Calculated properties

Formula; System; Theory; Remark; Result
Mg_Ta substitutional defect in amorphous Ta50Si20N30; average over sites; RPBE on r²SCAN geometries; "not checked against measurements; a learned potential made the glass; sites were chosen for an easy hop of the host's atom"; "binding energy of the solute–V_Ta pair at neighbouring sites (positive = bound) 0.40 eV; energy barrier for hopping into an adjacent Ta vacancy 0.36 eV; activation energy of the vacancy hop relative to that of Ta itself (difference in barriers minus vacancy binding) -1.59 eV"
W on Ta's site in amorphous Ni50Ta50; mean over sites; DFT (r2SCAN); "not checked against measurements; a learned potential made the glass; only 2 sites gave a value; sites were chosen for an easy hop of the host's atom"; "binding energy of the solute–V_Ta pair at neighbouring sites (positive = bound) -0.46 eV; energy barrier for hopping into an adjacent Ta vacancy 0.50 eV"
Ti_Ta substitutional defect in amorphous Ta50C25N25; average over sites; PBEsol on r²SCAN geometries; "not checked against measurements; a learned potential made the glass; sites were chosen for an easy hop of the host's atom"; "binding energy of the solute–V_Ta pair at neighbouring sites (positive = bound) -0.14 eV; energy barrier for hopping into an adjacent Ta vacancy 0.83 eV; activation energy of the vacancy hop relative to that of Ta itself (difference in barriers minus vacancy binding) -0.35 eV"
Al on Ta's site in amorphous TaC; mean over sites; DFT (r2SCAN); "not checked against measurements; a learned potential made the glass; some hops don't start from their lowest state; only 2 sites gave a value; sites were chosen for an easy hop of the host's atom"; "binding energy of the solute–V_Ta pair at neighbouring sites (positive = bound) -0.04 eV; activation energy of the vacancy hop relative to that of Ta itself (difference in barriers minus vacancy binding) -1.11 eV"
Ti_Ta substitutional defect in amorphous Ru37Ta37N26; average over sites; DFT (r2SCAN); "not checked against measurements; a learned potential made the glass; only 2 sites gave a value; sites were chosen for an easy hop of the host's atom"; "binding energy of the solute–V_Ta pair at neighbouring sites (positive = bound) -0.08 eV; energy barrier for hopping into an adjacent Ta vacancy 1.03 eV; activation energy of the vacancy hop relative to that of Ta itself (difference in barriers minus vacancy binding) -0.39 eV"
Na_Ta substitutional defect in amorphous TaC; average over sites; RPBE on r²SCAN geometries; "not checked against measurements; a learned potential made the glass; some hops differ from the host atom's; sites were chosen for an easy hop of the host's atom"; binding energy of the solute–V_Ta pair at neighbouring sites (positive = bound) 0.33 eV
Ir_Ta substitutional defect in amorphous TaN; average over sites; RPBE on r²SCAN geometries; "not checked against measurements; a learned potential made the glass; some hops don't start from their lowest state; some hops differ from the host atom's; only 2 sites gave a value; sites were chosen for an easy hop of the host's atom"; "binding energy of the solute–V_Ta pair at neighbouring sites (positive = bound) -0.48 eV; activation energy of the vacancy hop relative to that of Ta itself (difference in barriers minus vacancy binding) -0.48 eV"
Li_Ta substitutional defect in amorphous Ta4N5; average over sites; DFT (r2SCAN); "not checked against measurements; a learned potential made the glass; only 2 sites gave a value; sites were chosen for an easy hop of the host's atom"; binding energy of the solute–V_Ta pair at neighbouring sites (positive = bound) -0.60 eV
Al_Ta substitutional defect in amorphous Ru37Ta37N26; average over sites; DFT (r2SCAN); "not checked against measurements; a learned potential made the glass; only 2 sites gave a value; sites were chosen for an easy hop of the host's atom"; "binding energy of the solute–V_Ta pair at neighbouring sites (positive = bound) 0.15 eV; energy barrier for hopping into an adjacent Ta vacancy 0.63 eV; activation energy of the vacancy hop relative to that of Ta itself (difference in barriers minus vacancy binding) -1.03 eV"
Al_Ta substitutional defect in amorphous Ta36Si14N50; average over sites; PBEsol on r²SCAN geometries; "not checked against measurements; a learned potential made the glass; some hops don't start from their lowest state; only 1 site gave a value; sites were chosen for an easy hop of the host's atom"; "binding energy of the solute–V_Ta pair at neighbouring sites (positive = bound) -0.34 eV; energy barrier for hopping into an adjacent Ta vacancy 0.26 eV; activation energy of the vacancy hop relative to that of Ta itself (difference in barriers minus vacancy binding) -0.39 eV"
Zr_Ta substitutional defect in amorphous Ta4N5; average over sites; DFT (r2SCAN); "not checked against measurements; a learned potential made the glass; sites were chosen for an easy hop of the host's atom"; "binding energy of the solute–V_Ta pair at neighbouring sites (positive = bound) 0.11 eV; energy barrier for hopping into an adjacent Ta vacancy 0.87 eV; activation energy of the vacancy hop relative to that of Ta itself (difference in barriers minus vacancy binding) -0.23 eV"
Ge_Ta substitutional defect in amorphous Ta4N5; average over sites; PBEsol on r²SCAN geometries; "not checked against measurements; a learned potential made the glass; sites were chosen for an easy hop of the host's atom"; "binding energy of the solute–V_Ta pair at neighbouring sites (positive = bound) 0.03 eV; energy barrier for hopping into an adjacent Ta vacancy 0.74 eV; activation energy of the vacancy hop relative to that of Ta itself (difference in barriers minus vacancy binding) -0.46 eV"
Rh_Ta substitutional defect in amorphous Ta4N5; average over sites; DFT (r2SCAN); "not checked against measurements; a learned potential made the glass; some hops differ from the host atom's; sites were chosen for an easy hop of the host's atom"; "binding energy of the solute–V_Ta pair at neighbouring sites (positive = bound) -0.73 eV; activation energy of the vacancy hop relative to that of Ta itself (difference in barriers minus vacancy binding) 0.42 eV"
Zn on Ta's site in amorphous TaC; mean over sites; DFT (r2SCAN); "not checked against measurements; a learned potential made the glass; some hops differ from the host atom's; only 1 site gave a value; sites were chosen for an easy hop of the host's atom"; binding energy of the solute–V_Ta pair at neighbouring sites (positive = bound) 0.47 eV
B_Ta substitutional defect in amorphous TaN; average over sites; DFT (r2SCAN); "not checked against measurements; a learned potential made the glass; some hops differ from the host atom's; some hops don't start from their lowest state; sites were chosen for an easy hop of the host's atom"; "binding energy of the solute–V_Ta pair at neighbouring sites (positive = bound) 0.56 eV; activation energy of the vacancy hop relative to that of Ta itself (difference in barriers minus vacancy binding) -0.49 eV"
Si_Ta substitutional defect in amorphous Ta50C25N25; average over sites; RPBE on r²SCAN geometries; "not checked against measurements; a learned potential made the glass; some hops don't start from their lowest state; some hops differ from the host atom's; sites were chosen for an easy hop of the host's atom"; "binding energy of the solute–V_Ta pair at neighbouring sites (positive = bound) 0.35 eV; activation energy of the vacancy hop relative to that of Ta itself (difference in barriers minus vacancy binding) -1.41 eV"